{"formula": "platinum dialuminide (PtAl2)", "sg": "Fm-3m, no. 225", "case": "sulfur trapped by the platinum vacancy", "xc": "PBEsol on rescaled r2SCAN geometries", "remark": "not checked against measurements; the lowest interstitial has a host atom off its site, which may take a high barrier to reach; in the undisturbed crystal it would dissolve less, bind to vacancies much more strongly and perhaps move faster", "log10 of the vacancy-to-host-atom ratio at which half of the sulfur is trapped at 100 °C": -29.0, "log10 of the vacancy-to-host-atom ratio at which half of the sulfur is trapped at 400 °C": -16.1, "log10 of the vacancy-to-host-atom ratio at which half of the sulfur is trapped at 800 °C": -10.1}